First-principles data

With r2SCAN meta-GGA, we obtain for the (001) surface of Cu2ZrTe3 (C2/m) (7.1 Å film) a workfunction of 4.20 eV.
With GGA-PBEsol, we obtain for the (110) facet of tetragonal Hf3Pd5 intermetallic (P4/mmm, no. 123) (12.0 Å film) a surface formation energy of 1.72 J m-2.